DFT results

| compound | symmetry | functional | remark | total magnetic moment per atom [μ_B/atom] |
|---|---|---|---|---|
| Ba2Ag2Sn | C2/c | r²SCAN | - | 0.0 |
| Sr9Sn3O2 | P-3m1 | r²SCAN | - | 0.0 |
| Pt2PdNdB | P4mm | r²SCAN | 4f moments left out | 0.0 |
| Sr5Ba2B4S13 | C2/c | r2SCAN+rVV10 | - | 0.0 |
| Ge2AsS2 | C2/m | r²SCAN | - | 0.0 |
| β-CrK2O4 | - | r2SCAN+rVV10 | - | 0.0 |
| Ga3NbZr4 | I4/mcm | r²SCAN | the magnetic order is undecided | 0.0 |
| In3Ho4 | I4/mmm | r2SCAN+rVV10 | 4f moments left out | 0.2 |
| Ag8Hg8NiSb7Se16 | P1 | r2SCAN+rVV10 | the magnetic order is undecided | 0.0 |
| marcasite-type RuSb2 | Pnnm | r2SCAN+rVV10 | - | 0.0 |
| ZnBe2Rh2 | P4/mbm | r²SCAN | - | 0.0 |
| TiAs4O12 | Pbcn | r²SCAN | - | 0.0 |
| CsRb2Sb2Cl9 | P-3m1 | r2SCAN+rVV10 | - | 0.0 |
| NiMgSiO4 | Imma | r2SCAN+U | - | 0.0 |
| Sn7Ti8MgF48 | Fm-3m | PBE0 | - | 0.0 |
| Al2Ga2Mn3 | I4/mmm | r²SCAN | - | 0.5 |
| Bi3AuSe2 | P-3m1 | r2SCAN+rVV10 | - | 0.0 |
| Cd2Pb2As3P | C2 | r2SCAN+rVV10 | - | 0.0 |
| TaTl3Se2S2 | Fmm2 | HSE06+D3 | - | 0.0 |
| orthorhombic InLaO3 | - | GGA-PBEsol | - | 0.0 |
| Sc4Sb3Se | R-3m | r2SCAN+rVV10 | - | 0.0 |
| CuSbS3 | R-3 | r2SCAN+rVV10 | - | 0.0 |
| MnMgF6 | R-3 | r2SCAN+U | the magnetic order is undecided | 0.4 |
| Mg3BO3F3 | P6_3/m | r2SCAN+rVV10 | - | 0.0 |